{"compound": "triclinic Ge₄Se₃S", "space_group": "P1̄, triclinic", "system": "B incorporated on the Ge sublattice (B_Ge), ordered alloy, Wyckoff site 2i with 3 Se neighbors at an average distance of 2.55 Å, chemical potentials of the pure elements", "method": "HSE", "remark": "not checked against measurements", "formation energy with Fermi level in mid gap [eV]": 1.34, "most stable charge with Fermi level in mid gap [e]": 1, "formation energy with Fermi level at valence band top (charge +1) [eV]": 0.60, "formation energy with Fermi level at valence band top (charge -1) [eV]": 2.71}
{"compound": "zinc-blende cadmium(II) sulfide", "space_group": "F4̄3m, cubic", "system": "N incorporated on the S sublattice (N_S), μi = μi(pure element) for every species", "method": "rev-vdW-DF2 with HSE06 band edges", "remark": "not checked against measurements", "formation energy with Fermi level in mid gap [eV]": 3.47, "most stable charge with Fermi level in mid gap [e]": -1}
{"compound": "zinc-blende GaAs", "space_group": "F-43m", "system": "Ge on As's site, with the pure elements as reservoirs", "method": "HSE", "remark": "not checked against measurements", "formation energy with Fermi level in mid gap [eV]": 1.15, "most stable charge with Fermi level in mid gap [e]": -1, "formation energy with Fermi level at valence band top (charge 0) [eV]": 1.65, "formation energy with Fermi level at valence band top (charge -1) [eV]": 1.82}
{"compound": "HfSiO4", "space_group": "I41/amd", "system": "C on Si's site, with the pure elements as reservoirs", "method": "HSE", "remark": "not checked against measurements", "formation energy with Fermi level in mid gap [eV]": 6.12, "most stable charge with Fermi level in mid gap [e]": 0.00, "formation energy with Fermi level at valence band top (charge 0) [eV]": 6.12, "formation energy with Fermi level at valence band top (charge -2) [eV]": 17.34}
{"compound": "zinc telluride", "system": "Cu incorporated on the Zn sublattice (Cu_Zn), μi = μi(pure element) for every species", "method": "r²SCAN+rVV10 with HSE06 band edges", "remark": "not checked against measurements", "formation energy with Fermi level in mid gap [eV]": 0.73, "most stable charge with Fermi level in mid gap [e]": -1}
{"compound": "sinoite (disilicon dinitride oxide)", "system": "Ta interstitial defect (Taᵢ), μi = μi(pure element) for every species", "method": "HSE", "remark": "a lower state may be missing; a hybrid suits this metal reservoir poorly; not checked against measurements", "formation energy with Fermi level in mid gap [eV]": 6.37, "most stable charge with Fermi level in mid gap [e]": 2, "formation energy with Fermi level at valence band top (charge +4) [eV]": -2.46, "formation energy with Fermi level at valence band top (charge +3) [eV]": -2.28, "formation energy with Fermi level at valence band top (charge +2) [eV]": -0.23, "formation energy with Fermi level at valence band top (charge +1) [eV]": 3.29}
{"compound": "orthorhombic germanium monoselenide", "system": "Si incorporated on the Ge sublattice (Si_Ge), μi = μi(pure element) for every species", "method": "r²SCAN+rVV10 with HSE06 band edges", "remark": "not checked against measurements", "formation energy with Fermi level in mid gap [eV]": 0.47, "most stable charge with Fermi level in mid gap [e]": 0.00}
{"compound": "magnesia", "system": "Co incorporated on the Mg sublattice (Co_Mg), μi = μi(pure element) for every species", "method": "HSE", "remark": "a hybrid suits this metal reservoir poorly; not checked against measurements", "formation energy with Fermi level in mid gap [eV]": 2.50, "most stable charge with Fermi level in mid gap [e]": 0.00, "formation energy with Fermi level at valence band top (charge +2) [eV]": 0.46, "formation energy with Fermi level at valence band top (charge +1) [eV]": 0.80, "formation energy with Fermi level at valence band top (charge 0) [eV]": 2.50, "formation energy with Fermi level at valence band top (charge -1) [eV]": 7.60}
{"compound": "germanium", "system": "substitutional In (In_Ge), μi = μi(pure element) for every species", "method": "HSE", "remark": "an unsure finite-size correction; not checked against measurements", "formation energy with Fermi level in mid gap [eV]": 0.64, "most stable charge with Fermi level in mid gap [e]": -1, "formation energy with Fermi level at valence band top (charge 0) [eV]": 0.93, "formation energy with Fermi level at valence band top (charge -1) [eV]": 1.01}
{"compound": "zinc(II) selenide", "system": "Li incorporated on the Zn sublattice (Li_Zn), μi = μi(pure element) for every species", "method": "r²SCAN with HSE06 band edges", "remark": "not checked against measurements", "formation energy with Fermi level in mid gap [eV]": -0.45, "most stable charge with Fermi level in mid gap [e]": -1}
{"compound": "triclinic HZO", "space_group": "P1̄, triclinic", "system": "Y incorporated on the Hf sublattice (Y_Hf), ordered structure, atoms exchanged with the bulk elements", "method": "HSE", "remark": "a hybrid suits this metal reservoir poorly; not checked against measurements", "formation energy with Fermi level in mid gap [eV]": 0.92, "most stable charge with Fermi level in mid gap [e]": -1, "formation energy with Fermi level at valence band top (charge +1) [eV]": 1.92, "formation energy with Fermi level at valence band top (charge -1) [eV]": 3.64}
{"compound": "rhombohedral indium gallium zinc oxide", "space_group": "R3m, rhombohedral", "system": "Ag interstitial defect (Agᵢ), μi = μi(pure element) for every species", "method": "rev-vdW-DF2 with HSE06 band edges", "remark": "a lower state may be missing; not checked against measurements", "formation energy with Fermi level in mid gap [eV]": 2.84, "most stable charge with Fermi level in mid gap [e]": 1}
{"compound": "wurtzite BeO", "space_group": "P63mc", "system": "Cl on O's site, with the pure elements as reservoirs", "method": "rev-vdW-DF2 with HSE06 band edges", "remark": "not converged with the cell's size; not checked against measurements", "formation energy with Fermi level in mid gap [eV]": 6.27, "most stable charge with Fermi level in mid gap [e]": 1}
{"compound": "MgAl2O4 spinel", "space_group": "Fd-3m", "system": "Cl on O's site, with the pure elements as reservoirs", "method": "r²SCAN with HSE06 band edges", "remark": "not converged with the cell's size; not checked against measurements", "formation energy with Fermi level in mid gap [eV]": 4.02, "most stable charge with Fermi level in mid gap [e]": 1}
{"compound": "monoclinic yttrium aluminum nitride YAl₃N₄", "space_group": "Cm, monoclinic", "system": "O incorporated on the N sublattice (O_N), chemically ordered alloy, host site 2a with 2 Al/2 Y coordination, d_avg = 1.99 Å, Δμ = 0 relative to the pure elements", "method": "r²SCAN with HSE06 band edges", "remark": "a lower state may be missing; not checked against measurements", "formation energy with Fermi level in mid gap [eV]": -3.69, "most stable charge with Fermi level in mid gap [e]": 1}
{"compound": "tetragonal BaTiO3", "space_group": "P4mm", "system": "P on Ba's site, with the pure elements as reservoirs", "method": "r²SCAN with HSE06 band edges", "remark": "the perfect host is probably unstable at 0 K; not checked against measurements", "formation energy with Fermi level in mid gap [eV]": 3.11, "most stable charge with Fermi level in mid gap [e]": 3}